DFT-r2SCAN run on tungsten silicide WSi2 (space group I4/mmm, no. 139), P(i) defect, most favorable site, P coordination: 4 Si + 3 W, host Si off-lattice finished: shortest P-Si interatomic distance = 2.07 Å, shortest P-W interatomic distance = 2.36 Å, P offset from the closest perfect-lattice Si position (a vacancy) = 0.73 Å